Calculated properties

An O substitutional on N (site 1 of 2) in Zr4N3 (P-1, no. 2) (1 out of 12) was studied in HSE06 hybrid DFT, where its substitution energy equals -1.33 eV.
Within r2SCAN meta-GGA, a Zr substitutional on Ti in Ti2Pd2InGa (P-6m2, no. 187) (1 out of 12) is found to have a substitution energy of -0.28 eV.